compound & symmetry & theory & remark & E$_f$ [eV atom⁻¹] \\
\hline
Pb$_3$GeS$_3$Se & Pmmm & HSE & - & -0.4 \\
Ca2NbN3 & C2/c & GGA-PBEsol & - & -1.3 \\
iron metagermanate & Pmma & HSE & doubtful: it includes the strain energy of another functional's geometry & -1.6 \\
V4GaPb & P4/mmm & HSE & - & 0.0 \\
La$_2$IrAg & P4/mmm & GGA-PBEsol & - & -0.4 \\
Ti$_2$WNbC$_4$ & R3m & HSE & - & -0.7 \\
SnTaNbO6 & Cm & r²SCAN & - & -2.6 \\
Na2YAgIBr5 & P1 & MACE-MPA-0 (machine-learned potential) & - & -1.6 \\
ordered Zr$_{0.5}$Ti$_{0.5}$V$_5$ & C2/m & GGA-PBEsol & - & 0.1 \\
TaAgPtPd & I$\bar{4}$m2 & optPBE-vdW & - & -0.2 \\
GaAl$_3$P$_3$N & Amm2 & r²SCAN & - & -0.6 \\
BaSrPb2Sb2O & Imm2 & r²SCAN & - & -1.1 \\
ScAlRh$_2$ & Fm$\bar{3}$m & SevenNet-l3i5 (machine-learned potential) & - & -1.1 \\
CuPtSn$_8$ & C222 & GGA-PBEsol & - & -0.2 \\
Ti$_2$NbAl$_9$ & P$\bar{3}$m1 & BEEF-vdW & - & -0.3 \\
ScMoN$_3$ & Pmc2$_1$ & DFT-LDA & doubtful: it includes the strain energy of another functional's geometry & -1.1 \\